First-principles data

SrCuNb2O6F (I-4m2, tetragonal) | HSE06 + spin-orbit coupling | undoped Seebeck coefficient at 900 K -719 μV/K
Sc2Te3 (C2/m, monoclinic) | r²SCAN+rVV10 | Fermi-level density of states g(EF) in the presence of SOC 0.02 per eV per atom
CuAu-ordered In0.5Ga0.5P (P-4m2, tetragonal) | DFT (r2SCAN) | average second-order on-site IFC of In atoms 156 N/m | average second-order on-site IFC of Ga atoms 149 N/m | average second-order on-site IFC of P atoms 181 N/m
Tb2O(SeO3)2 (P4_2/ncm, tetragonal), at 600 K | DFT (r2SCAN) | phonon frequency below which 50% of the heat is carried 50 1/cm | phonon frequency below which 90% of the heat is carried 457 1/cm
Sr3LaP3 (P2_13, cubic), holes | r²SCAN + spin-orbit coupling | thermoelectric power at 600 K and a carrier density of 1e+18 cm⁻³ 576 μV/K | thermoelectric power at 600 K and a carrier density of 1e+19 cm⁻³ 380 μV/K | thermoelectric power at 600 K and a carrier density of 1e+20 cm⁻³ 196 μV/K | thermoelectric power at 600 K and a carrier density of 1e+21 cm⁻³ 52 μV/K
Y3MoO6 (R-3, rhombohedral), at 600 K | r²SCAN+U | phonon frequency below which 50% of the heat is carried 67 1/cm | phonon frequency below which 90% of the heat is carried 167 1/cm
In3GaP4 (P-43m) | DFT (r2SCAN) | temperature derivative of the conduction band minimum energy at 300 K without thermal expansion -0.14 meV/K | zero-point renormalization of the conduction band minimum at fixed lattice parameters -22 meV | electron–phonon renormalisation of the conduction band minimum at 300 K with fixed lattice parameters -53 meV
Cu2HgSnSe2S2 (Fmm2, orthorhombic) | DFT (r2SCAN) | Fermi-level density of states g(EF) in the presence of SOC 0.013 per eV per atom
CaLaAsTe (R3m, rhombohedral), at 600 K | r²SCAN+rVV10 | a-axis phonon thermal conductivity κph 2.9 W/m-K | lattice thermal conductivity along the b axis 2.9 W/m-K | lattice thermal conductivity along [001] 2.2 W/m-K
Zr2Pd2GaSb (I-42d, tetragonal) | DFT (r2SCAN) | root-mean-square displacement of zirconium along the c axis at 298 K 0.068 Å | square root of the mean-square displacement (MSD) of Zr along an axis normal to c at 298 K 0.069 Å | root-mean-square displacement of palladium along the c axis at 298 K 0.072 Å | square root of the mean-square displacement (MSD) of Pd along an axis normal to c at 298 K 0.072 Å | root-mean-square displacement of gallium along the c axis at 298 K 0.076 Å | square root of the mean-square displacement (MSD) of Ga along an axis normal to c at 298 K 0.080 Å
Zr3Cu4Si4 (Immm, orthorhombic) | DFT (r2SCAN) | (1/ρ)(dρ/dT) at 300 K 0.37 % per K | electrical resistivity at 77 K 7.3 uOhm cm | 8 nm wire resistivity at 300 K along the best of three axes 51 uOhm cm | electronic mean free path λ at T = 300 K weighted by contribution to the current 4.6 nm | transport relaxation time τtr (Drude model, 300 K) 8.8 fs | Wiedemann–Franz electronic thermal conductivity at 300 K 16 W/m-K
Sc4ZnAl3 (R-3m) | DFT (r2SCAN) | (1/ρ)(dρ/dT) at 300 K 0.38 % per K | electrical resistivity at 77 K 2.3 uOhm cm | 8 nm wire resistivity at 300 K along the best of three axes 40 uOhm cm | electronic mean free path λ at T = 300 K weighted by contribution to the current 11 nm | transport relaxation time τtr (Drude model, 300 K) 22 fs | Wiedemann–Franz electronic thermal conductivity at 300 K 40 W/m-K